First-principles data

Li3Np2PuSe6 (C2/m); r²SCAN; hole mass along the a-axis 0.52 mₑ; hole mass along the b-axis 1.8 mₑ; effective hole mass along the ab-plane normal 2.9 mₑ
C13H9NO2 (P21); r2SCAN+rVV10; hole mass along the b-axis 2.6 mₑ; hole mass along the a-axis 3.4 mₑ
CHf2N4 (P-3m1); r²SCAN; hole effective mass m_h* in the (001) plane 3.2 mₑ; hole effective mass along c 0.66 mₑ
Ba2CdO7Si2 (P-421m); r²SCAN; hole effective mass m_h* in the (001) plane 4.3 mₑ; hole effective mass along c 1.6 mₑ
BeHg3Se4 (I-42m); r2SCAN+rVV10; hole effective mass m_h* in the (001) plane 0.59 mₑ; hole effective mass along c 0.55 mₑ
sodium hydrazinidoborane (P21/c); r²SCAN; hole mass along the b-axis 8.4 mₑ; m* of holes at 7° from the c-axis 9.2 mₑ; effective mass of holes at 7° to the bc-plane normal 15 mₑ
IrK3O3 (P63/mmc); r²SCAN; hole effective mass m_h* in the (001) plane 44 mₑ; hole effective mass along c 3.0 mₑ
C10H10N2 (P21); r2SCAN+rVV10; m*_h (8° off [10−1]) 6.9 mₑ; m*_h (18° off [101]) 9.3 mₑ; hole mass along the b-axis 16 mₑ
SnSrTe2 (R-3m); r2SCAN+rVV10; hole effective mass m_h* in the (001) plane 0.39 mₑ; hole effective mass along c 0.48 mₑ
Na2LiP3O9·4H2O (P-1); r²SCAN; hole effective mass at 7° from the b axis 22 mₑ
iridium hexafluoride (Pnma); r2SCAN+rVV10; hole mass along the a-axis 19 mₑ; hole effective mass along c 34 mₑ
LiO2Tl3 (C2/m); r2SCAN+rVV10; m_h at 16° to [100] 0.84 mₑ; hole effective mass at 16° from the normal to the ab plane 1.7 mₑ; hole mass along the b-axis 1.9 mₑ
Ca2CuScO3Se (P4/nmm); r²SCAN; hole effective mass m_h* in the (001) plane 0.84 mₑ
Fr2Rh3Se4 (Fmmm); r2SCAN+rVV10; hole mass along the b-axis 2.6 mₑ; hole mass along the a-axis 2.9 mₑ
F29O20Pb12Ta9 (I4/m); r²SCAN; hole effective mass along c 1.9 mₑ
Ca2Pd3O8 (R-3m); r²SCAN; hole effective mass m_h* in the (001) plane 8.0 mₑ; hole effective mass along c 3.2 mₑ
CaFe3O12Si4 (C2); r2SCAN+U; hole effective mass along c 12 mₑ
As4GeTe7 (P-3m1); r2SCAN+rVV10; hole effective mass m_h* in the (001) plane 0.25 mₑ; hole effective mass along c 0.18 mₑ
Cs2CdSnTe4 (I-42m); r2SCAN+rVV10; hole effective mass m_h* in the (001) plane 0.90 mₑ; hole effective mass along c 0.95 mₑ
Co2PdRb2S4 (C2/m); r²SCAN; m* of holes at 3° from the c-axis 5.7 mₑ; effective mass of holes at 3° to the bc-plane normal 43 mₑ
La3YCu2O8 (P4mm); r²SCAN; hole effective mass m_h* in the (001) plane 0.35 mₑ
BaCrCuS3 (P21/m); r²SCAN; hole mass along the b-axis 0.44 mₑ; effective mass of holes at 10° to the bc-plane normal 6.4 mₑ
RbTaF6 (R-3); r²SCAN; hole effective mass m_h* in the (001) plane 22 mₑ; hole effective mass along c 42 mₑ
Co(OH)Cl (P63mc); r2SCAN+U+rVV10; hole effective mass m_h* in the (001) plane 1.7 mₑ